Calculated properties

Task: estimate the SevenNet-l3i5+D3(BJ) (machine-learned potential) result for MgZn₃Se₄ (Cm).
Answer: wavenumber of the lowest-lying optical phonon at the Brillouin zone centre (negative if imaginary) 44.29 1/cm

Experimentally, unstrained LiIO3 (P63) has a band gap of 4.37 eV (298 K).
Q: What does DFT-HSE06 give for hexagonal LiIO₃ (+3% [0001] uniaxial strain, lateral dimensions fixed)?
A: The calculated Eg is 4.73 eV.

Task: estimate the revTPSS result for Al₄NPSb₂ (R3m).
Answer: electronic density of states near the Fermi level (within about 0.2 eV) 0.130 states/eV per atom

Task: estimate the DFT-PBEsol result for LiLaZn₄Ge₄ (P4mm) (uniaxially strained by +1.5% along [110]).
Answer: cell volume per atom 18.9 Å3/atom